Ga2SSi (space group I-42d) / an optimally tuned hybrid (PBE-based, with a spin-orbit correction) / computed difference between the minimum direct gap and the fundamental gap with the optimally tuned hybrid functional: 0.21 eV
orthorhombic CaO3Sn / the Bethe-Salpeter equation for an X-ray absorption spectrum (on r2SCAN's bands) (remark: at one of O's 2 sites) / X-ray absorption cross section at the first maximum of the oxygen K edge from the Bethe–Salpeter equation: 1.14 Mb
ordered Hf0.125Zr0.875 (110) surface (space group Immm) / r2SCAN meta-GGA / specific surface energy: 1.89 J/m²
rhodonite (MnO3Si) (space group P-1) / r2SCAN+U / computed Eg: 3.25 eV
Sr2RhGe (space group R3m) / r2SCAN with the coupling to phonons / Sommerfeld constant from r2SCAN with any spin-orbit coupling correction included: 10.29 mJ/(mol K²)
Ag2ZnSiTe4 (space group I-4) / HSE06 with independent particles / HSE06 high-frequency dielectric constant in the independent-particle approximation: 7.97 / HSE06 absorption coefficient at 248 nm: 91.50 per μm
LiGaS2 (space group Pna21) / r2SCAN+rVV10 / B0: 49 GPa
Rb2PdO2 (space group Immm) / G0W0 with the Bethe-Salpeter equation (from r2SCAN) (remark: estimated for the indirect exciton, with the direct one at 2.05 eV) / computed optical band gap (G0W0-BSE): 1.82 eV